Task: estimate the Boltzmann equation in r2SCAN, with Hf's mass set to 91.2 result for hafnon (HfSiO4) (temperature: 300, grain: 20, mass of: Hf, mass: 91.2).
Answer: average lattice thermal conductivity at room temperature for a grain size of 20 nm (BTE, r2SCAN, atomic mass of one element modified) 7.67 W m-1 K-1

Q: What does Boltzmann equation in r2SCAN, with Os's mass set to 101.1 give for B20 OsSi (temperature: 300, grain: 20, mass of: Os, mass: 101.1)?
A: The average lattice thermal conductivity at room temperature for a grain size of 20 nm (BTE, r2SCAN, atomic mass of one element modified) is 6.49 W m-1 K-1.

Task: estimate the Boltzmann equation in r2SCAN+rVV10, with Ge's mass set to 124 result for SrGaGeH (P3m1) (temperature: 300, grain: 20, mass of: Ge, mass: 124.0).
Answer: average lattice thermal conductivity at room temperature for a grain size of 20 nm (BTE, r2SCAN, atomic mass of one element modified) 3.11 W m-1 K-1

Task: estimate the Boltzmann equation in r2SCAN+rVV10, with Hg's mass set to 89 result for Hg2SnSe4 (#82) (temperature: 300, grain: 20, mass of: Hg, mass: 89.0).
Answer: average lattice thermal conductivity at room temperature for a grain size of 20 nm (BTE, r2SCAN, atomic mass of one element modified) 0.69 W m-1 K-1